- isolated neutral Zn–Cd diatomic system, state: lowest found, energy reference: free atoms: scalar-relativistic LDA (remark: not checked against measurements) interatomic potential at 1.4 Å 27.40 eV, interatomic potential at 1.5 Å 17.78 eV, interatomic potential at 1.6 Å 11.58 eV, interatomic potential at 1.8 Å 4.882 eV, interatomic potential at 2 Å 1.961 eV, interatomic potential at 2.2 Å 0.672 eV
- isolated neutral Nb–Hg diatomic system, state: lowest found, energy reference: free atoms: scalar-relativistic CCSD(T) (remark: not checked against measurements) interatomic potential at 1.4 Å 50.34 eV, interatomic potential at 1.5 Å 34.10 eV, interatomic potential at 1.6 Å 23.15 eV, interatomic potential at 1.8 Å 10.54 eV, interatomic potential at 2 Å 4.531 eV, interatomic potential at 2.2 Å 1.686 eV
- an isolated pair of neutral O and W atoms, lowest electronic state found, relative to the separate atoms: scalar-relativistic ωB97M-V (remark: not checked against measurements) interatomic potential at 0.5 Å 866.0 eV, interatomic potential at 0.6 Å 471.4 eV, interatomic potential at 0.7 Å 260.4 eV
- isolated neutral H–Cr diatomic system, state: lowest found, energy reference: free atoms: scalar-relativistic MP2 (remark: not checked against measurements) interatomic potential at 0.35 Å 179.4 eV, interatomic potential at 0.4 Å 125.9 eV, interatomic potential at 0.45 Å 90.21 eV, interatomic potential at 0.5 Å 65.89 eV, interatomic potential at 0.6 Å 36.97 eV, interatomic potential at 0.7 Å 21.66 eV
- isolated neutral Si–P diatomic system, state: lowest found, energy reference: free atoms: scalar-relativistic LDA (remark: not checked against measurements) interatomic potential at 1.5 Å 1.509 eV, interatomic potential at 1.6 Å -1.453 eV, interatomic potential at 1.8 Å -4.221 eV
- isolated neutral Cl–Ni diatomic system, state: lowest found, energy reference: free atoms: scalar-relativistic MP2 (remark: not checked against measurements) interatomic potential at 1.1 Å 33.77 eV, interatomic potential at 1.2 Å 19.98 eV, interatomic potential at 1.3 Å 10.99 eV, interatomic potential at 1.4 Å 5.255 eV, interatomic potential at 1.5 Å 1.391 eV, interatomic potential at 1.6 Å -1.085 eV
- isolated neutral Li–Cd diatomic system, state: lowest found, energy reference: free atoms: scalar-relativistic PBE0 (remark: not checked against measurements) interatomic potential at 2.4 Å 0.096 eV, interatomic potential at 2.6 Å -0.088 eV
- homonuclear pair of neutral neon atoms in isolation, state: lowest found, energy reference: free atoms: scalar-relativistic Hartree-Fock (remark: the same calculation in r2SCAN missed its lab check on noble gases' repulsion below 80 eV) interatomic potential at 0.1 Å 7649.3 eV, interatomic potential at 0.125 Å 5367.8 eV, interatomic potential at 0.15 Å 3962.6 eV, interatomic potential at 0.2 Å 2397.8 eV, interatomic potential at 0.25 Å 1571.4 eV, interatomic potential at 0.3 Å 1061.8 eV
- an isolated pair of neutral Li and Ca atoms, lowest electronic state found, relative to the separate atoms: scalar-relativistic PBE0 (remark: not checked against measurements) interatomic potential at 0.07 Å 7771.2 eV, interatomic potential at 0.1 Å 4623.5 eV, interatomic potential at 0.125 Å 3267.8 eV, interatomic potential at 0.15 Å 2433.7 eV, interatomic potential at 0.2 Å 1493.4 eV, interatomic potential at 0.25 Å 984.5 eV
- isolated neutral Ti–Os diatomic system, state: lowest found, energy reference: free atoms: scalar-relativistic MP2 (remark: not checked against measurements) interatomic potential at 0.9 Å 213.3 eV
- homonuclear pair of neutral niobium atoms in isolation, state: lowest found, energy reference: free atoms: scalar-relativistic PBE0 (remark: not checked against measurements) interatomic potential at 0.7 Å 821.3 eV, interatomic potential at 0.8 Å 502.2 eV, interatomic potential at 0.9 Å 303.7 eV, interatomic potential at 1 Å 182.0 eV, interatomic potential at 1.1 Å 108.7 eV, interatomic potential at 1.2 Å 64.14 eV
- isolated neutral H–S diatomic system, state: lowest found, energy reference: free atoms: scalar-relativistic ωB97M-V (remark: not checked against measurements) interatomic potential at 0.25 Å 269.3 eV, interatomic potential at 0.3 Å 191.2 eV, interatomic potential at 0.35 Å 141.1 eV, interatomic potential at 0.4 Å 106.1 eV, interatomic potential at 0.45 Å 80.10 eV, interatomic potential at 0.5 Å 60.33 eV
- isolated neutral In–Pb diatomic system, state: lowest found, energy reference: free atoms: scalar-relativistic LDA (remark: not checked against measurements; lacks spin-orbit coupling, which matters here) interatomic potential at 1.2 Å 142.1 eV, interatomic potential at 1.3 Å 91.40 eV, interatomic potential at 1.4 Å 58.76 eV, interatomic potential at 1.5 Å 37.71 eV, interatomic potential at 1.6 Å 24.02 eV, interatomic potential at 1.8 Å 9.095 eV
- isolated neutral Al–Ti diatomic system, state: lowest found, energy reference: free atoms: scalar-relativistic LDA (remark: not checked against measurements) interatomic potential at 0.45 Å 861.2 eV, interatomic potential at 0.5 Å 633.9 eV, interatomic potential at 0.6 Å 371.2 eV, interatomic potential at 0.7 Å 237.7 eV, interatomic potential at 0.8 Å 160.5 eV, interatomic potential at 0.9 Å 106.0 eV
- an isolated pair of neutral V and I atoms, lowest electronic state found, relative to the separate atoms: scalar-relativistic r2SCAN (remark: not checked against measurements) interatomic potential at 0.7 Å 637.6 eV, interatomic potential at 0.8 Å 401.9 eV, interatomic potential at 0.9 Å 264.8 eV
- an isolated pair of neutral Ir and Au atoms, lowest electronic state found, relative to the separate atoms: scalar-relativistic r2SCAN (remark: not checked against measurements; lacks spin-orbit coupling, which matters here) interatomic potential at 1.2 Å 130.2 eV, interatomic potential at 1.3 Å 82.72 eV, interatomic potential at 1.4 Å 51.97 eV, interatomic potential at 1.5 Å 32.15 eV, interatomic potential at 1.6 Å 19.39 eV, interatomic potential at 1.8 Å 5.875 eV
- isolated neutral Sn–Hg diatomic system, state: lowest found, energy reference: free atoms: scalar-relativistic PBE0 (remark: not checked against measurements) interatomic potential at 2.6 Å -0.386 eV
- isolated neutral Sc–Fe diatomic system, state: lowest found, energy reference: free atoms: scalar-relativistic CCSD(T) (remark: not checked against measurements; less sure, as one determinant describes the pair poorly) interatomic potential at 1.5 Å 2.142 eV, interatomic potential at 1.6 Å 0.648 eV, interatomic potential at 1.8 Å 0.471 eV
- isolated neutral Si–Mn diatomic system, state: lowest found, energy reference: free atoms: scalar-relativistic PBE0 (remark: not checked against measurements) interatomic potential at 0.15 Å 11836.8 eV, interatomic potential at 0.2 Å 6773.3 eV, interatomic potential at 0.25 Å 4325.7 eV, interatomic potential at 0.3 Å 2869.0 eV, interatomic potential at 0.35 Å 1937.8 eV, interatomic potential at 0.4 Å 1353.5 eV
- isolated neutral Na–Se diatomic system, state: lowest found, energy reference: free atoms: scalar-relativistic LDA (remark: not checked against measurements) interatomic potential at 1.1 Å 37.92 eV, interatomic potential at 1.2 Å 25.26 eV, interatomic potential at 1.3 Å 17.05 eV, interatomic potential at 1.4 Å 11.42 eV, interatomic potential at 1.5 Å 7.389 eV, interatomic potential at 1.6 Å 4.444 eV
- an isolated pair of neutral Li and V atoms, lowest electronic state found, relative to the separate atoms: scalar-relativistic MP2 (remark: not checked against measurements) interatomic potential at 0.07 Å 8781.1 eV, interatomic potential at 0.1 Å 5197.8 eV, interatomic potential at 0.125 Å 3665.9 eV, interatomic potential at 0.15 Å 2721.3 eV, interatomic potential at 0.2 Å 1639.0 eV, interatomic potential at 0.25 Å 1047.7 eV
- an isolated pair of neutral Cd and Sb atoms, lowest electronic state found, relative to the separate atoms: scalar-relativistic LDA (remark: not checked against measurements) interatomic potential at 1.4 Å 47.27 eV, interatomic potential at 1.5 Å 30.57 eV, interatomic potential at 1.6 Å 19.72 eV, interatomic potential at 1.8 Å 7.897 eV, interatomic potential at 2 Å 2.713 eV, interatomic potential at 2.2 Å 0.516 eV
- isolated neutral Cl–Sc diatomic system, state: lowest found, energy reference: free atoms: scalar-relativistic MP2 (remark: not checked against measurements) interatomic potential at 1 Å 78.11 eV, interatomic potential at 1.1 Å 51.88 eV, interatomic potential at 1.2 Å 35.00 eV, interatomic potential at 1.3 Å 22.14 eV, interatomic potential at 1.4 Å 13.25 eV, interatomic potential at 1.5 Å 7.023 eV
- isolated neutral Mg–Nb diatomic system, state: lowest found, energy reference: free atoms: scalar-relativistic MP2 (remark: not checked against measurements) interatomic potential at 2.6 Å -0.360 eV